Ti2W3CN4 (space group P3m1), -1.5% biaxial strain in the (0001) plane, other dimensions held; DFT-PBEsol; average nearest-neighbor distance: 2.122 Å; shortest Ti–neighbor distance in the first coordination shell: 2.097 Å; longest center-to-vertex distance in the Ti coordination polyhedron: 2.177 Å
Cd2HfO6Zr (space group P4/mmm), cell parameters taken from Cd2ZrTiO6; DFT-PBEsol; average nearest-neighbor distance: 2.146 Å; average Hf-site bond length (6 nearest neighbors): 1.986 Å
WMoN2 (space group P-3m1), +2.4% biaxial strain in the (0001) plane, other dimensions held; DFT-PBE; average nearest-neighbor distance: 2.213 Å; shortest Mo–neighbor distance in the first coordination shell: 2.228 Å; longest center-to-vertex distance in the Mo coordination polyhedron: 2.228 Å
Cu2ZnSnSe4 (CZTSe) (space group I-42m), (001) in-plane biaxial strain of +1.6%, no out-of-plane cell relaxation; DFT-PBEsol; average nearest-neighbor distance: 2.448 Å; shortest Se–neighbor distance in the first coordination shell: 2.413 Å; longest center-to-vertex distance in the Se coordination polyhedron: 2.614 Å